Calculations on AlBiO3 [C2/m] (+2% biaxial strain parallel to (001), zero out-of-plane strain) with SevenNet-0 (machine-learned potential) yield a wavenumber of the lowest-lying optical phonon at the Brillouin zone centre (negative if imaginary) of 62.70 1/cm.
With PET-OMat-S (machine-learned potential), we obtain for Ti3Si [Pm-3n] (at the lattice parameters of V3Si) a wavenumber of the lowest-lying optical phonon at the Brillouin zone centre (negative if imaginary) of 214.1 1/cm.
Calculations on Mg2CdHg4S7 [R3m] with r2SCAN yield a heat of formation of -0.72 eV/atom.
Calculations on YHOSe [P21/m] with HISS yield a calculated minimum direct energy gap of 4.191 eV.
With r2SCAN, we obtain for ZrAgGa2 [P4/mmm] (at 1.5 GPa) a V/N of 17.3 Å³/atom.
Calculations on Y4BiAsO4 [Cmmm] with PBEsol yield a V/N of 18.7 Å³/atom.
With SevenNet-l3i5 (machine-learned potential), we obtain for Cu2MgSnS2Se2 [C2] a shear modulus (VRH average) of 17.93 GPa, a Young's modulus (Voigt–Reuss–Hill average) of 48.83 GPa, a Poisson's ratio (Voigt–Reuss–Hill average) of 0.361, a polycrystalline P-wave velocity of 4.304 km s⁻¹, a transverse acoustic velocity v_T in polycrystalline form of 2.004 km s⁻¹ and a Debye temperature Θ_D from the average sound velocity of 236.7 K.
With r2SCAN, we obtain for Al2GeSe [I-42d] an orientationally averaged effective hole mass (harmonic average) of 0.531 m_0.
With MACE-MPA-0 (machine-learned potential), we obtain for Lu2PdZnO6 [R-3] an incompressibility of 132 GPa.
With PET-MAD-S 1.6+D3(BJ) (machine-learned potential), we obtain for Sn5GeAs6 [Cm] a wavenumber of the lowest-lying optical phonon at the Brillouin zone centre (negative if imaginary) of 46.73 1/cm.
With r2SCAN, we obtain for InAl3P3Bi [P3m1] (at 1.5 GPa) (remark: without LO-TO splitting) a highest-frequency Γ mode without LO–TO splitting of 447 1/cm.
With HLE16, we obtain for SiC2N4 [Pn-3m] (under 2 GPa) a mean electronic dielectric constant ε_∞ of 2.334, a mean long-wavelength refractive index of 1.528 and a birefringence n_∥ − n_⊥ relative to the optic axis of 0.000.
Calculations on Ga2Al5As2Sb5 [R3m] (uniaxially strained by +2.4% along [0001]) with HSE06 yield a mean ε_trans of -0.449 %.
With HSE06, we obtain for CuZn2GaTe4 [I-42m] a calculated minimum direct energy gap of 1.682 eV.
Calculations on Zr3TiZn2N2 [Pm] with PET-OMat-S (machine-learned potential) yield a V/N of 15.5 Å³/atom.
With EAM (force field), we obtain for AgTaW2Mo4 [P4/mmm] a V/N of 16.3 Å³/atom.